Calculated properties

Within PBEsol, Cs4IrO4 in C2/m is found to have a maximum local spin moment of 1.256 μ_B.

Within TASK, a neutral Sb monovacancy in Ba2Mg2Sb2O in P63/mmc (supercell size: 42 atoms) is found to have a maximum local spin moment of 0.028 μ_B.

Experiment gives U2AsN2 (P-3m1) an ordered moment of 1.3 μB (for U, 4.2 K). Within HISS, U2AsN2 in P-3m1 is found to have a maximum local spin moment of 1.327 μ_B.

UPt in Cmcm was studied in r2SCAN (remark: doubtful: this method may have relaxed the cell to another structure than the given one), where its maximum local spin moment equals 1.169 μ_B.

the FeNi5 (010) surface in Cmmm (5.2-Å-thick slab) was studied in r2SCAN, where its maximum local spin moment equals 3.093 μ_B.

Within r²SCAN+rVV10, Ni substituting for Pd in LaPd2F8 in C2/m (1/6 substitution) is found to have a maximum local spin moment of 1.847 μ_B.

Rh substituting for Cu in delafossite YCuO2 in R-3m (25% Rh doping) was studied in vdW-DF-cx (remark: doubtful: differences from other cells or methods may come from unequal k-meshes, smearings or other settings), where its maximum local spin moment equals 1.446 μ_B.

Within TASK, neutral interstitial Cr in K2NaCrH6 in Fm-3m (supercell size: 30 atoms) is found to have a maximum local spin moment of 4.323 μ_B.

NiSe2V2O10 in P-1 was studied in r2SCAN, where its maximum local spin moment equals 1.659 μ_B.

Within MS-PBEl, neptunium(II) oxide (NpO) in Fm-3m is found to have a maximum local spin moment of 3.321 μ_B.

Within HSE06+D3(BJ), Rb2NbVO2I8 in P-1 is found to have a maximum local spin moment of 1.131 μ_B.

As measured, DyVO4 (I41/amd) has an ordered moment of 9 μB (for Dy, 1.85 K). Within r2SCAN, zircon dysprosium orthovanadate is found to have a maximum local spin moment of 4.919 μ_B.

Within PBEsol, the Ti6MoCo5 (001) surface in Immm (6.3-Å-thick slab) is found to have a maximum local spin moment of 0.000 μ_B.

Within HSE06+D3(BJ), a 2D sheet of MnCoO4 in C2/m (thickness of 2 layers) is found to have a maximum local spin moment of 2.802 μ_B.

Within HSE06, the VNbO4 (010) surface in Pbcn (17.2-Å-thick slab) is found to have a maximum local spin moment of 1.602 μ_B.

The (010) surface of MnZnF4 in P21/c (9.6 Å film) was studied in HSEsol (remark: not the ground state), where its maximum local spin moment equals 4.652 μ_B.